a mean-field microkinetic model on rev-vdW-DF2 (worse than guessing on published processes) gives thermal ALD of HfSi on Si-terminated HfSi(210) (axes b < c < a) from Hf(CH3)2Cp2, then SiH3N(CH3)2 (doses: 10 Pa for 2 s then 100 Pa for 10 s, with 5 s purges) (remark: this model missed its lab check; the model has no sink for the precursor's carbon, so any that stays limits growth; no growth of HfSi, with solid SiC favoured; that may be false, as this functional puts deposition too far uphill) a net Hf growth per cycle (200 °C) of 0.00 atoms/nm², a net Si growth per cycle (200 °C) of 0.00 atoms/nm², a net Hf growth per cycle (300 °C) of 0.00 atoms/nm², a net Si growth per cycle (300 °C) of 0.00 atoms/nm², a net Hf growth per cycle (400 °C) of 0.00 atoms/nm² and a net Si growth per cycle (400 °C) of 0.00 atoms/nm².